At the vdW-DF-C09 level, Ta3Al3C5 (P63/mmc) (at 5 GPa) shows a computed VBM–CBM gap of 0.0 eV. At the DFT (PBEsol) level, enargite-type Cu3PS4 shows a computed VBM–CBM gap of 1.0 eV. Measurements on AuIn (phase not stated) find a band gap of 0 eV (a metal, no gap). According to DFT (PBE), AuIn (Cm) has a computed VBM–CBM gap of 0.0 eV. At the DFT (PBE) level, Li2PbMgAsPO8 (P3) shows a computed VBM–CBM gap of 4.0 eV. At the HSE06@PBE level, Ge5SiN8 (I-4) (+3% biaxial strain in the (001) plane, other dimensions held) shows a computed VBM–CBM gap of 2.6 eV. According to HSE06@PBE, Na2Se (P6_3/mmc) (on the lattice of Na2S) has a computed VBM–CBM gap of 2.4 eV. At the DFT (PBE) level, In3Li5O4 (C2/m) (at 5 GPa) shows a computed VBM–CBM gap of 0.0 eV. Experiment gives unstrained MgO (magnesia, Fm-3m) a band gap of 7.8 eV. At the hybrid DFT (HSE06) level, wurtzite MgO (P6_3mc) (on the lattice of ZnO) shows a computed VBM–CBM gap of 5.3 eV. In experiments on TiRh (phase not stated), the band gap is 0 eV (a metal, no gap). According to vdW-DF-C09, CsCl-type TiRh has a computed VBM–CBM gap of 0.0 eV. According to r²SCAN+SOC, Sn2Ga2Te5 (P-3m1) has a computed VBM–CBM gap of 0.0 eV. At the TASK level, CdZnTe2 (P-4m2) shows a computed VBM–CBM gap of 2.0 eV. Experiment gives Al0.5In0.5N (alloy, wurtzite, P63mc) an optical gap of 2.56 eV (film, sputtered on sapphire, degenerate n-type 10^20-10^21 cm-3, Burstein-Moss shifted). At the HSE06@PBE level, InAlN2 (P3m1) (+1.5% uniaxial strain along [0001]) shows a computed VBM–CBM gap of 1.9 eV. According to DFT (PBE), Hf2Ni2Al (P4/mbm) (+1.6% biaxial strain in the (001) plane, other dimensions held) has a computed VBM–CBM gap of 0.0 eV. At the DFT (r2SCAN) level, InGa3P3As (P3m1) shows a computed VBM–CBM gap of 1.1 eV. At the DFT (PBE) level, VSe (P6_3/mmc) (on the lattice of VS) shows a computed VBM–CBM gap of 0.0 eV. At the DFT (LDA) level, Cu6ZnGe (P-6m2) shows a computed VBM–CBM gap of 0.0 eV.